First-principles data

* F_i in low-density a-InGaZnO4 (ρ = 5.53 g/cm³), E_F at the CBM, referenced to ½F2: HSE06 (relaxed in HSE06) (remark: a learned potential made the glass; not checked against measurements) σ of the defect formation energy E^f over all sampled sites for q = -1 0.29 eV